formula & symmetry & system & theory & result \\
\hline
SnGe3SSe3 & Pm & +1.5% uniaxial strain along [001] & rev-vdW-DF2 & maximum first-shell Se–neighbour separation r_max 2.840 Å; ⟨ε_⊥⟩ -0.257 % \\
Cd3Zn3S5Se & Pmm2 & at 12 GPa & PBEsol & maximum first-shell Se–neighbour separation r_max 2.582 Å; ΔV/V -10.23 % \\
CdZnSSe & Pmm2 & -0.8% uniaxial strain parallel to [001] & PBE & maximum first-shell Se–neighbour separation r_max 2.650 Å; ⟨ε_⊥⟩ 0.325 % \\
NbW3Se8 & Imm2 & +1% biaxial strain parallel to (010) & PBE+D3(BJ) & maximum first-shell Se–neighbour separation r_max 2.591 Å; strain perpendicular to the (010) plane -0.348 % \\
Pb2MgSSe2 & Immm & +1% biaxial strain parallel to (010) & PBEsol & maximum first-shell Se–neighbour separation r_max 3.167 Å; strain perpendicular to the (010) plane -0.260 % \\
TaMoSe4 & Cm & -2% biaxial strain parallel to (100) & PBE+D3(BJ) & maximum first-shell Se–neighbour separation r_max 2.563 Å; strain perpendicular to the (100) plane 0.988 % \\
CaMnSSe & Cm & +0.8% uniaxial strain parallel to [100] & PBEsol & maximum first-shell Se–neighbour separation r_max 2.904 Å; ⟨ε_⊥⟩ -0.243 % \\
Mo2Se3Te & Pmm2 & -1.5% biaxial strain in the (010) plane & PBE+D3(BJ) & maximum first-shell Se–neighbour separation r_max 2.532 Å; strain perpendicular to the (010) plane 0.700 % \\
Fe2SeTe & Pmmn & - & PBEsol & maximum first-shell Se–neighbour separation r_max 2.506 Å \\
GeSc2SeTe3 & Imm2 & -3.6% biaxial strain in the (001) plane & PBE & maximum first-shell Se–neighbour separation r_max 2.826 Å; strain perpendicular to the (001) plane 2.823 % \\
HfVSe4 & Pc & +0.75% biaxial strain parallel to (001) & PBEsol & maximum first-shell Se–neighbour separation r_max 2.861 Å; strain perpendicular to the (001) plane -0.716 % \\
příbramite (copper antimony diselenide) & - & -1.2% biaxial strain parallel to (010) & PBE & maximum first-shell Se–neighbour separation r_max 2.766 Å; strain perpendicular to the (010) plane 0.834 % \\
tin selenide (SnSe) & Cmcm & - & rVV10 & maximum first-shell Se–neighbour separation r_max 3.071 Å \\
orthorhombic copper germanium selenide & - & +1% biaxial strain parallel to (001) & r2SCAN & maximum first-shell Se–neighbour separation r_max 2.511 Å \\
NbW2MoSe8 & Pmm2 & +2% uniaxial strain parallel to [001] & rev-vdW-DF2 & maximum first-shell Se–neighbour separation r_max 2.612 Å; ⟨ε_⊥⟩ -0.417 % \\
W3MoSe8 & Imm2 & - & PBE+D3(BJ) & maximum first-shell Se–neighbour separation r_max 2.536 Å \\
NbMo3S3Se2Te3 & Pm & +0.75% uniaxial strain parallel to [100] & PBE+D3(BJ) & maximum first-shell Se–neighbour separation r_max 2.549 Å; ⟨ε_⊥⟩ -0.127 % \\
Mg4SeTe3 & Cm & +1.5% biaxial strain parallel to (001) & PBE & maximum first-shell Se–neighbour separation r_max 2.683 Å; strain perpendicular to the (001) plane -1.699 % \\
Ge4SSe2Te & Pm & -1.5% uniaxial strain parallel to [100] & r²SCAN+rVV10 & maximum first-shell Se–neighbour separation r_max 2.576 Å; ⟨ε_⊥⟩ 0.395 % \\
Tl2Ga2SeTe3 & Fmm2 & -1% biaxial strain parallel to (100) & PBEsol & maximum first-shell Se–neighbour separation r_max 2.458 Å; strain perpendicular to the (100) plane 0.489 % \\
Mg2Cd2SeTe3 & Cm & -0.8% uniaxial strain parallel to [001] & r2SCAN & maximum first-shell Se–neighbour separation r_max 2.698 Å; ⟨ε_⊥⟩ 0.265 % \\
Mo4SeTe7 & Pm & +1% uniaxial strain parallel to [100] & PBE+D3(BJ) & maximum first-shell Se–neighbour separation r_max 2.521 Å; ⟨ε_⊥⟩ -0.361 % \\
InGaTeSe & P2/m & under an applied pressure of 1 GPa & r2SCAN & maximum first-shell Se–neighbour separation r_max 3.113 Å; ΔV/V -2.208 % \\
PbSnSSe & Pmm2 & -1.5% uniaxial strain parallel to [001] & PBEsol & maximum first-shell Se–neighbour separation r_max 3.001 Å; ⟨ε_⊥⟩ 0.442 % \\